DFT results

polar orthorhombic (Pca21) HfO2 with Mg on 6.25% of the cation sites and Mo on 6.25% of the cation sites, stress-free, one quasi-random Hf28Mg2Mo2O64 cell, single domain, axis 1 the long one and 3 along the polarization as counted from fluorite; r²SCAN (remark: not checked against measurements); elastic constant C44 87 GPa; elastic constant C55 76 GPa; elastic constant C66 116 GPa
α-cristobalite SiO2(101) with a single-silanol surface concentration of 4.9 × 10¹⁴ cm⁻², reaction O-Si(SiCl3)Cl2* + iPrOH → O-Si(SiCl3)Cl(OiPr)* + HCl (co-reactant's ligand exchange; following O-H* + Si2Cl6 → O-Si(SiCl3)Cl2* + HCl; the grafted Si is bonded to one O of the surface; SiCl3 = trichlorosilyl), simulation box cross-sectional area: 1.63 nm2; r2SCAN+rVV10 (remark: this method missed its lab check on barriers; a higher saddle may lie on the way); activation barrier (from the adsorbed state) 0.57 eV; transition-state energy (relative to the separated reactants) -0.34 eV; reverse barrier (from the adsorbed products) 0.52 eV
bare (111)-oriented aluminum surface, ordered monolayer of the phosphonic acid C12H27O3P (R-PO(OH)2 → RPO3* + H2, R = dodecyl); rev-vdW-DF2 (remark: not checked against measurements; a thicker slab binds a little more weakly; a small difference, which magnifies errors); reaction energy per added molecule (on going from 3.63 to 4.15 per nm², negative if favourable) -4.3 eV
N on Ge's site with added H near the interface of pseudomorphic Si0.5Ge0.5 on Si(001), within Si0.5Ge0.5, 3.1 Å from interface no. 1; HSE (remark: one site in one model); net spin moment (charge state -1) 1 μB; largest Hirshfeld spin of one atom, on Ge (charge state -1) 0.29 μB
wurtzite AlN [P63mc], Na on Al's site; DD-RSH-CAM; distance from the Na atom to its nearest neighbour, N (charge 0) 2.15 Å; displacement of the Na atom from the lattice site (charge 0) 0.07 Å
amorphous In-Ga-Zn oxide (In:Ga:Zn = 2:3:1), O atom (bonded to 4 In; to 3 In without the defect; 3.36 Å from the defect) at an O vacancy (charge 0; the missing O was bonded to 2 In, 1 Ga and 1 Zn; nearest metals In at 1.9 Å, Ga at 2.2 Å, Zn at 2.4 Å, In at 2.8 Å and Ga at 3.5 Å); r²SCAN (remark: not checked against measurements; a learned potential made the glass; with the core hole its sign may differ); initial-state O 1s binding-energy shift (relative to its element's mean in the defect-free film) -0.26 eV; initial-state O 1s binding-energy shift (relative to the same atom without the defect) 0.19 eV
heavily doped GaAs (F-43m) with 1.56% substitution of Ga by Al ([Al] = 3.4×10²⁰ cm⁻³), neutral dopants in a periodic supercell, undoped r2SCAN lattice parameters, without SOC; TASK on r2SCAN geometries (remark: not checked against measurements); number of free carriers per dopant in the host's bands 0.00
short-circuited capacitor of tetragonal P4mm PbZr0.5Ti0.5O3(001) with Ir-terminated IrAl(001) electrodes, 17 cation planes thick, ending in PbO, ordered alloy, CsCl-type IrAl strained to fit the film, abrupt single-domain model; TASK on r2SCAN+rVV10 geometries (remark: the same calculation in r2SCAN+rVV10 missed its lab check; the electrode is strained by up to 5.7%; includes any change in the interface's bonding); change in the electron barrier on polarization switching (pointing away from the electrode minus toward it) -0.17 eV
Ga2O3 with an amorphous structure, O atom (bonded to 3 Ga; 3.60 Å from the defect) at interstitial H (charge -1; as a hydroxyl; nearest metals Ga at 2.5 Å, Ga at 2.5 Å, Ga at 2.7 Å, Ga at 3.2 Å and Ga at 3.2 Å); LAK on r2SCAN geometries (remark: such values missed their lab check; a learned potential made the glass; metals trap two of the electrons); quadrupole coupling C_Q of ¹⁷O 5.82 MHz
(2×1) Si(100) with H on every dimer atom, one each, etch step Cl2(g) → Cl (held as an anion, near the surface but with no covalent bond to it) + Cl (on its neighbour Si), with the surface's Si-Si parted (the first reaction of Cl2 near the Si-Si back bond of (*Si)2(*SiH)SiCl), periodic surface cell, 1.18 nm² in area; transition-state theory on RPBE//r2SCAN+rVV10 (remark: r2SCAN+rVV10 missed its lab check on barriers; a lower path may exist; a structure isn't fully relaxed; another bond may react more easily); log10 of the rate of crossing the barrier in s⁻¹ (from the gas at 1 Torr, per free site, 25 °C) -13.6; log10 of the rate of crossing the barrier in s⁻¹ (from the gas at 1 Torr, per free site, 250 °C) -6.6; log10 of the rate of crossing the barrier in s⁻¹ (from the gas at 1 Torr, per free site, 600 °C) -2.7
HfO2/SiO2/(001) Si heterostructure, interstitial O (charge 0; 1.1 Å into the amorphous SiO2 from the Si/SiO2 interface at the channel's upper face; nearest its centre are O at 0.0 Å, Si at 1.6 Å and Si at 1.6 Å) in a stack; PBEsol on HSE06 geometries (remark: atoms' shifts narrowly missed their lab check; one small model of the interface; atoms move off their sites); initial-state O 1s binding-energy shift caused by the defect (one atom 4.1 Å from the defect's centre) -0.01 eV; initial-state Si 2p binding-energy shift caused by the defect (one atom 4.1 Å from the defect's centre) 0.43 eV
nickel monoaluminide [Pm-3m], I bound to the Al vacancy, I coordinated by 8 Ni and 6 Al; r²SCAN; vibrational energy ħω of I in the fixed host (lowest of three modes) 17 meV; vibrational energy ħω of I in the fixed host (middle of three modes) 17 meV; vibrational energy ħω of I in the fixed host (highest of three modes) 17 meV
gas-phase protolysis MoH2Cp2 + (CH3)3CNH2 → MoH((CH3)3CNH)Cp2 + H2; ωB97X-D3(BJ); Mo-H distance (reacting bond in the first reactant) 1.67 Å; Mo-H Mayer bond order (reacting bond in the first reactant) 0.84; Hirshfeld charge on the Mo in the first reactant 0.35 e; H-N distance (reacting bond in the second reactant) 1.02 Å; H-N Mayer bond order (reacting bond in the second reactant) 0.99
Cu3Al [Pmmn], interstitial C next to a vacancy of Cu, vacancy on the 2b Cu site, with the a axis shorter than b; LAK + defect scattering theory (remark: not checked against measurements); residual resistivity in the dilute limit (averaged over directions) 12.7 μΩ cm per at.%
heavily doped BP (F-43m) with 1.56% substitution of B by Cd ([Cd] = 6.7×10²⁰ cm⁻³), neutral dopants in a periodic supercell, undoped r2SCAN lattice parameters, without SOC; LAK on r2SCAN geometries (remark: not checked against measurements; its carriers are neither clearly free nor bound; the valence band edge is ill-defined); shift on doping of the lowest level into which the valence band edge splits -0.339 eV; spectral weight of the lowest level into which the valence band edge splits 52 %; shift on doping of the second-lowest level into which the valence band edge splits 0.452 eV; spectral weight of the second-lowest level into which the valence band edge splits 45 %
surface reaction CH3CH2CH2C_ads → CH3CH2CHC_ads + H_ads on tetragonal MoSi2(110) terminated by both Mo and Si atoms; RPBE//rev-vdW-DF2 (remark: not checked against measurements); reaction energy (each species adsorbed separately) 0.34 eV
theta-TaN(0001) terminated by Ta, ordered monolayer of the carboxylic acid C11H5F17O2 (R-COOH → RCOO* + ½ H2, R = 1H,1H,2H,2H-perfluorodecyl), coverage 2.69 molecules nm⁻², 1 per surface cell; optB88-vdW on rev-vdW-DF2 geometries (remark: not checked against measurements; noisy by about 0.05 eV); work function of the uncoated surface 5.27 eV
amorphous In-Ga oxide (In:Ga = 3:1), In atom (bonded to 5 O; to 6 O without the defect; 2.92 Å from the defect) at two interstitial H from a split H2 (charge 0; as one H on metal and a hydroxyl; the metals nearest to either H are In at 1.9 Å, In at 2.4 Å, Ga at 2.4 Å, In at 2.5 Å and In at 2.9 Å); HSE06 on r2SCAN geometries (remark: such values missed their lab check, which had only other elements; a learned potential made the glass); quadrupole coupling C_Q of ¹¹⁵In 241 MHz
Ru segregated to the Σ3 (112)[1-10] coherent twin STGB in body-centred cubic W, dopant on W site, 2.71 dopant atoms/nm²; LAK + Landauer transport (remark: the same calculation in r2SCAN missed its lab check on pure metals' clean boundaries; the functionals differ widely on the added resistance; may not be converged); specific resistance added to the clean boundary's 0.18 fΩ m²; specific resistance 1.28 fΩ m²; mean electron reflection probability 48.4 %; Landauer conductance per area 0.3776 ×10¹⁵ S/m²
initially bare rutile GeO2(110) surface at HBr coverage of 0.9 nm⁻², periodic surface cell, 1.07 nm² in area; r2SCAN+rVV10 (remark: from a provisional projection; sensitive to the slab's thickness); mean ICOHP of the intact back bonds to O before the modification (surface Ge bonded to 1 Br of the added atoms) -6.25 eV; mean ICOHP of the intact back bonds to O after the modification (surface Ge bonded to 1 Br of the added atoms) -5.23 eV
gallium zinc oxide (amorphous, 1 Ga per 1 Zn), O atom (bonded to 3 Ga and 1 Zn; 3.78 Å from the defect) at interstitial H (charge -1; as a hydroxyl; nearest metals Zn at 2.2 Å, Zn at 2.3 Å, Ga at 2.4 Å, Ga at 2.5 Å and Zn at 2.6 Å); r²SCAN (remark: such values missed their lab check; a learned potential made the glass; metals trap two of the electrons; includes a lasting rearrangement of the glass; the sign means little, as η is near 1); quadrupole coupling C_Q of ¹⁷O -2.68 MHz; field-gradient asymmetry η 0.97
indium gallium oxide (amorphous, 1 In per 2 Ga), Ga atom (neighbours O at 1.80, 1.83 and 2.02 Å; H at 1.55 Å; nearest metal In at 2.99 Å; 1.55 Å from the defect) at an O vacancy holding two H (charge 0; as two H on metals; the missing O was bonded to 2 Ga; nearest metals Ga at 1.7 Å, Ga at 1.9 Å, Ga at 2.6 Å, In at 3.4 Å and In at 3.5 Å); r2SCAN ΔSCF (remark: not checked against measurements; a learned potential made the glass; includes a lasting rearrangement of the glass); core-level Ga 2p binding-energy shift (relative to its element's mean in the defect-free film) -0.07 eV
the reaction RhCl(CO)2* → Rh(CO)2* + Cl* on Rh(111); harmonic transition-state theory on rev-vdW-DF2 (remark: this method missed its lab check on barriers; a ligand is bound by another atom than usual); log10 of the backward rate constant in s⁻¹ (300 °C, per site at unit coverages) 8.9
p(2×2)-O on Ru(0001) at a quarter monolayer in hcp hollows, band of the antisymmetric Ru-O stretch of O bonded to three Ru and Ti (one mode per cell) at the reacting site after the step TiCl4 → TiCl3* + Cl*, computational cell 1.0 nm² in area; r2SCAN+rVV10 (remark: the product may have lower forms); mean length of the stretching bonds 2.165 Å; Cartesian force constant between the bond's two atoms (along the bond) 2.3 eV/Å²
CO on hydroxylated α-Al2O3(1-102) (4.1 terminal OH, 4.1 bridging OH per nm²), adsorbed without dissociation, 0.82/nm²; r2SCAN+rVV10; net Bader charge on the adsorbate -0.05 e; vacuum level shift on adsorption -0.18 eV
InGaAs2, recoiling In atom, CuAu-ordered zinc blende structure, bonded to 4 As, 144-atom cell at 0 K, kicked along [-0.48 -0.73 1], 14° from pointing at a bonded neighbour, on a line that passes 0.6 Å from the As atom 2.5 Å ahead; r2SCAN molecular dynamics (remark: not checked against measurements); threshold displacement energy (for any lasting damage) 10.4 eV; threshold displacement energy (for a Frenkel pair, not necessarily of the struck atom) 10.4 eV
scandium [P63/mmc], (10-10) face, topmost Sc site, optimized 1×1 slab, 17.3 Å thick, cut between layers with spacing d = 1.92 Å; r²SCAN (remark: a lower, probably false magnetic state was set aside); outward displacement from the bulk site -0.09 Å; lateral displacement from the bulk site 0.00 Å; shortest Sc-Sc distance 3.202 Å
the reaction Al(CH3)3* → Al(CH3)2* + CH3* on Al-terminated Al3Ti(110) precovered with 3.6 CH3CH(CH3)O per nm², 1.4 nm² cell; r2SCAN+rVV10//rev-vdW-DF2 (remark: this method puts whole depositions too far uphill; an adsorbed state may be short-lived; the layer rearranges into a higher form than its reference, and a lower one may exist); reaction energy (each species adsorbed separately) -0.58 eV
RhAl [Pm-3m], In migration by the vacancy mechanism, on Al's site, paired with a vacancy of Al; r²SCAN (remark: this method missed its lab check); activation energy of diffusion at a fixed vacancy concentration 2.08 eV
anatase titanium dioxide, cobalt at the titanium position, μ_tot(q = -1) = 4 μB, μ_tot(q = -2) = 3 μB; r²SCAN (remark: a real capture probably passes through an excited state; the host also self-traps holes; from an extrapolated curve; such barriers missed their lab check, and real ones can be far lower); classical capture barrier from the configuration-coordinate curves (hole capture at charge -2) 0.52 eV
monoclinic hafnium oxide, tungsten-carbon pair (W_Hf–C_O), charge -1, spin 1/2, on the O site with 4 Hf at a mean 2.20 Å, about C1 symmetry, nucleus: Hf with 6 O at 2.04 to 2.27 Å and 1 C at 2.26 Å, 3.24 Å from the atom with the most spin; PBEsol on HSE06 geometries (remark: hardly checked against measurements for such a metal; the isotropic part lacks core polarization); isotropic ¹⁷⁷Hf hyperfine coupling a -8.51 MHz; axial ¹⁷⁷Hf hyperfine coupling b (A∥ = a + 2b) -0.76 MHz
Ta2N [P-31m], Na on Ta's site; r²SCAN; Bader charge of Na 0.78 e; magnetic moment of Na 0 μB; relaxation volume 1.1 Å³; shortest Na-N distance 2.22 Å